According to transition-state theory on RPBE//r2SCAN+rVV10, the reaction GeH4(g) + Cl* → H* + GeH3Cl(g) (exchange with a surface group; the two bonds swap partners) at a surface Si atom on Si(001)-(2×1)-Cl surface with the in-plane lattice strained −1.5% from its unstrained value (2.29 nm² simulation cell) (remark: not checked against measurements) has a log10 of the rate of crossing the barrier in s⁻¹ (from the gas at 1 Torr, per free site, 400 °C) of -14.4, a log10 of the rate of crossing the barrier in s⁻¹ (from the gas at 1 Torr, per free site, 600 °C) of -10.3, a log10 of the rate of crossing the barrier in s⁻¹ (from the gas at 1 Torr, per free site, 800 °C) of -7.7 and a log10 of the rate of crossing the barrier in s⁻¹ (from the gas at 1 Torr, per free site, 1000 °C) of -5.9.

At the transition-state theory on RPBE//r2SCAN+rVV10 level, the etch step (*O)3ZrF + HF(g) → (*O)2ZrF2···*OH (HF adding across the Zr-O back bond; Zr in place of the reacting Si atom) on α-cristobalite SiO2(101) with 4.9 single silanols per nm² (1.63 nm² cell) (remark: r2SCAN+rVV10 missed its lab check on barriers; a lower path may exist) shows a log10 of the rate of crossing the barrier in s⁻¹ (from the gas at 1 Torr, per free site, 600 °C) of 2.6.